{"formula": "transition state of the second step of aqueous silicon–nitrogen bond cleavage by OH⁻ in the silicon nitride model compound SiF3–NHSiH3", "case": "4 further explicit waters, etchant at 1 mol/L, associative path; at this point: H transfer", "xc": "ωB97M-V/SMD//B3LYP-D4", "Si-N Wiberg bond order (bond to the leaving group)": 0.51, "intrinsic atomic orbital charge on the central Si [e]": 1.98, "intrinsic atomic orbital charge on the leaving N [e]": -1.04}
{"formula": "NiAl", "sg": "Pm-3m, no. 221", "case": "H-O pair (interstitial H and O off-centre on a vacant Ni site), CsCl type structure, 108-site supercell, 2.43 Å apart, sharing no host neighbours, H beside 1 Ni, O beside 4 Al and 1 Ni", "xc": "r²SCAN", "displacement of O off the lattice site [Å]": 1.16}
{"formula": "H adatoms on Al-terminated D023-ZrAl3(110)", "case": "1.47 nm² cell", "xc": "RPBE//rev-vdW-DF2", "remark": "not checked against measurements; lies above a mixture of thinner and denser layers in rev-vdW-DF2", "mean formation energy per adsorbate (10.2 per nm², against H2(g)) [eV]": -0.01, "mean formation energy per adsorbate (14.3 per nm², against H2(g)) [eV]": 0.04, "mean formation energy per adsorbate (16.3 per nm², against H2(g)) [eV]": 0.06}
{"formula": "a 4-atom Ni cluster on monolayer MoTe2", "case": "lowest form found, unreacted with the surface", "xc": "r2SCAN+rVV10", "remark": "this method missed its lab check; an atom lies within the surface; includes the cost of raising sunken adatoms to the surface; rests on an intact structure that is metastable against reacting with the surface; the flat form isn't level", "binding energy per atom against isolated adatoms (positive if bound) [eV]": -0.20, "energy to detach one atom as an isolated adatom [eV]": -0.21}